Simulation summary

Compound & Symmetry & System & Functional & WF [eV] \\
\hline
(110) HfCu2In surface & Fm-3m & film thickness 8.9 Å & WC & 4.39 \\
(001) Ni5Ga6 surface & Immm & film thickness 17.8 Å & GAM & 4.44 \\
CaMgLa2 & P4/mmm & (110) surface, 11.3 Å film & MVS & 2.95 \\
Y2IrGe & - & (010)-oriented slab, thickness t ≈ 8 Å (ordered-cell indices), Rh substitution at the outermost Ir sites & MVS & 3.46 \\